Simulation summary

Crystal & Case & Functional & Remark & ⁶⁷Zn C_Q [MHz] \\
\hline
InGaZnO4 in the amorphous phase & Zn atom (bonded to 4 O; 3.65 Å from the defect) at interstitial H (charge -1; as H on metal; nearest metals In at 1.7 Å, Ga at 2.4 Å, In at 2.6 Å, In at 3.1 Å and In at 3.2 Å) & LAK on r2SCAN geometries & such values missed their lab check; a learned potential made the glass; usually not the lowest form at this charge & 20.1 \\